Simulation summary

Q: What does r²SCAN+rVV10 give for PdIn2SiSe6 (P-3m1)?
A: The net magnetic moment μ is 0.00 Bohr magnetons per atom.

Task: estimate the r2SCAN result for Y2TiN2 (P63/mmc).
Answer: net magnetic moment μ 0.27 Bohr magnetons per atom

Task: estimate the LAK result for NaAlSi5 (Cmc21).
Answer: net magnetic moment μ 0.00 Bohr magnetons per atom

Q: What does r2SCAN give for Fe2Ru3RhSn2 (Pn-3m)?
A: The net magnetic moment μ is 1.15 Bohr magnetons per atom.

Q: What does r²SCAN+rVV10 give for Sr2CdAs2 (Cmc21)?
A: The net magnetic moment μ is 0.00 Bohr magnetons per atom.

Task: estimate the r²SCAN+rVV10 result for Ni5As4 (P21/m).
Answer: net magnetic moment μ 0.00 Bohr magnetons per atom

Q: What does r²SCAN+rVV10 give for CuBi3 (R-3m)?
A: The net magnetic moment μ is 0.00 Bohr magnetons per atom.

Task: estimate the r2SCAN result for GdScO3 (Cmcm) (remark: the magnetic order is undecided).
Answer: net magnetic moment μ 0.00 Bohr magnetons per atom